Simulation summary

As measured, MgO (Fm-3m) has an ionisation energy of 9.1 eV (UPS). Calculations on a (110) slab of MgO (14.9 Å film) with PBEsol yield an ionization energy of 4.7 eV.

Calculations on a (0001) slab of β-Ge3N4 (7.8 Å film) with PBE yield an ionization energy of 5.9 eV.

Calculations on a neutral Sn-on-Mg antisite defect (Sn_{Mg}) in a sheet of Mg2SnBr6 (27-atom cell) with PBE0@PBE yield an ionization energy of 7.2 eV.

With r2SCAN+D4, we obtain for a two-dimensional (2D) nanosheet of CdCl2 (space group R-3m) (1 layer) an ionization energy of 8.4 eV.

As measured, BaS (cubic, Fm-3m) has an ionisation energy of 4.9 eV (298 K, photoelectric threshold). Calculations on a (110) slab of rock-salt BaS (11.4 Å film) with PBE+D3(BJ) yield an ionization energy of 3.7 eV.

With PBEsol, we obtain for a (010) slab of diaspore (HAlO2) (7.1 Å film) an ionization energy of 6.5 eV.

With HSE06@PBE, we obtain for a (10-10) slab of In3Al3SbP2As3 (space group P31m) (12.4 Å film) an ionization energy of 5.4 eV.

Calculations on a (001) slab of Zr2N2O (space group Pnma) (4.2 Å film) with PBEsol yield an ionization energy of 4.3 eV.

Calculations on a (111) slab of antifluorite Li2Se (space group Fm-3m) (6.9 Å film) with HSE06 yield an ionization energy of 5.3 eV.

Calculations on a sheet of BiSb3Se2TeS3 with HSE06@PBE (remark: doubtful) yield an ionization energy of 5.5 eV.

With PBE, we obtain for the (010) surface of Ge2STe (space group Cm) (8.1 Å film) an ionization energy of 4.9 eV.

As measured, SiO2 (amorphous) has an ionisation energy of 9.4 eV. With r2SCAN, we obtain for a (110) slab of orthorhombic tridymite (SiO2) (space group C2221) (13.0 Å film) an ionization energy of 7.2 eV.